DFT results

CdHg2S3 (Cmc21), (100) surface, 18.6 Å film | HISS+SOC | IP 5.97 eV
monoclinic InGa5Te3Se3 (Cm), atomically thin sheet, 2-layer slab | vdW-DF-cx | calculated Eg (direct) 1.398 eV
tetragonal TiNbMo2Al12 (I4/mmm), neutral Nb_Al center (next to 8 Al, 2 Mo, 1 Nb and 1 Ti), 32-atom host supercell, chemical potentials taken from the elemental phases | mBEEF (remark: doubtful: it includes the strain energy of another functional's geometry) | energy of formation 1.45 eV
hexagonal Ti6IrGe2 (P-62m) | HSE06 | average DOS within approximately ±0.4 eV of the Fermi level 0.716 states/eV per atom
monoclinic ordered Sn0.2Ge0.8Se0.8Te0.2 (Cm), neutral Va_Ge center (site 3 of 4), supercell size: 30 atoms | HSE06 | calculated maximum gap around the Fermi energy 0.418 eV | calculated ε(lowest unoccupied) − ε(highest occupied) 0.000 eV
orthorhombic Hf2ZrIrN (Cmcm) | r²SCAN | formation energy -1.30 eV per atom
BaAuZn2Si (I4mm) | PET-OMat-S (machine-learned potential) (remark: without LO-TO splitting) | highest Γ-point phonon frequency 238 cm⁻¹
rhombohedral CdCoC2O6 (R-3), neutral F_i center, supercell size: 40 atoms | HSE06 | calculated ε(lowest unoccupied) − ε(highest occupied) 3.062 eV | net μ_spin per cell 9 μB | maximum local spin moment 2.719 μB
La8PtAu2, (110)-oriented film, ~10 Å thick, indexed on the ordered crystal's axes, outermost La replaced by Lu | PBEsol | work function 3.06 eV
scheelite-type yttrium vanadate (I41/a) | r²SCAN | Voigt–Reuss–Hill shear modulus 64.05 GPa | Young's modulus (Voigt–Reuss–Hill average) 168.9 GPa | c11 257.1 GPa | c12 127.8 GPa | c13 103.3 GPa | c33 224.0 GPa [measured: YVO4 (I41/amd): Young's modulus 133 GPa]
triclinic BiTeSe4 (P-1), Sn_Bi center, substitution level 1/6 | rVV10 | a-axis length 4.048 Å | b-axis lattice constant 6.471 Å | c 7.001 Å | ⟨dNN⟩ (dopant site, 6-fold coordination) 2.798 Å | relative change in volume per atom -0.596 %
(11-20) rhombohedral OsTlO3 surface (R-3), slab thickness = 5.4 Å | PBEsol | average nearest-neighbor distance ⟨dNN⟩ 1.970 Å | film thickness measured between the outermost atomic centers 4.557 Å | smallest interatomic separation 1.759 Å
rhombohedral RbHS (rubidium bisulfide) (R3m), (11-20)-oriented surface, slab thickness = 7.7 Å | r²SCAN | electron affinity (EA) 1.26 eV
tetragonal ordered Ta0.8Nb0.2Ir (P4/mmm) | PET-OMat-S (machine-learned potential) | minimum optical phonon frequency ω_min at the Γ point (imaginary modes negative) 41.72 cm⁻¹
(10-10) hexagonal Ti6CoSe2 surface (P-62m), slab thickness = 17.8 Å | PBEsol | magnetic moment 0.07 μB per atom
(11-20) rhombohedral Ti3AgTe6 surface (R-3), slab thickness = 9.8 Å | N12 | average DOS within approximately ±0.2 eV of the Fermi level 0.567 states/eV per atom
rhombohedral Rh3Cu5 (R-3m), neutral Va_Cu center (site 1 of 3), 32-atom cell, Cu-rich growth conditions | r²SCAN+SOC (remark: doubtful: it includes the strain energy of another functional's geometry) | energy of formation 1.69 eV
(010) monoclinic VHf2NbC4 surface (C2/m), slab thickness = 7.9 Å | HSE06 | average DOS within approximately ±0.2 eV of the Fermi level 0.212 states/eV per atom
orthorhombic Ag5Al (Cmmm), neutral Va_Ag center (site 3 of 3), 36-atom cell, Ag-rich growth conditions | r²SCAN+rVV10 (remark: doubtful: it includes the strain energy of another functional's geometry) | energy of formation 0.99 eV
(11-20) trigonal Cd3S2Te surface (P3m1), slab thickness = 10.7 Å | r²SCAN+rVV10 | γ_surf 0.41 J m⁻²
TiWP2 (P-3m1), (10-10) surface, 11.0 Å film | r²SCAN | work function 4.65 eV
CaLa2Zn3 (P4/mmm) | r²SCAN+D3(BJ) | average volume per atom 25.2 Å^3/atom
tetragonal HgAl2S4 (I-4), neutral Va_Al center (site 1 of 2), 35-atom host supercell, chemical potentials taken from the elemental phases | PET-OMat-S (machine-learned potential) | energy of formation 6.12 eV
orthorhombic Mg2LaPt (Cmcm), In_Mg center, substitution level 1/12 | PBEsol | ΔE_sub -0.47 eV